Calculations on the metathesis reaction Al(C₂H₅)₃ + SiH₂Cl₂ → Al(C₂H₅)₂Cl + SiH₂ClCH₂CH₃ in the gas phase with ωB97X-D3(BJ) yield an activation entropy at 298 K and 1 bar (from separated reactants, singlet path) of -203.1 J/(mol K) and a zero-point contribution to the activation enthalpy (from separated reactants, singlet path) of 9.9 kJ/mol. Calculations on oxygen atom transfer between MoOCl₃ and CO to give MoCl₃ and CO₂ in the gas phase with ωB97X-D3(BJ) yield an activation entropy at 298 K and 1 bar (from separated reactants, doublet path) of -166.3 J/(mol K) and a zero-point contribution to the activation enthalpy (from separated reactants, doublet path) of 6.2 kJ/mol. Calculations on the gas-phase addition MoO2Br2 + NH3 → MoO(NH2)(OH)Br2 with ωB97X-D3(BJ) yield an activation entropy at 298 K and 1 bar (from separated reactants, singlet path) of -150.9 J/(mol K) and a zero-point contribution to the activation enthalpy (from separated reactants, singlet path) of -1.4 kJ/mol. With ωB97X-D3(BJ), we obtain for the metathesis reaction MoO₂Br₂ + SiH(CH₃)₃ → MoH(O)₂Br + SiBr(CH₃)₃ in the gas phase an activation entropy at 298 K and 1 bar (from separated reactants, singlet path) of -172.2 J/(mol K) and a zero-point contribution to the activation enthalpy (from separated reactants, singlet path) of 3.1 kJ/mol.